Computed values

| Crystal | Method | Closest Si(ads)–Zr(surf) contact [angstrom] | Closest H(ads)–Zr(surf) contact [angstrom] | Length of the longest Cl-Si bond within the adsorbed species [angstrom] | Length of the longest Si-H bond within the adsorbed species [angstrom] |
|---|---|---|---|---|---|
| SiH2Cl2 adsorbed on Si-terminated ZrSi2(021) (axes c < a < b) | rev-vdW-DF2 | 3.31 | 2.12 | 2.06 | 1.52 |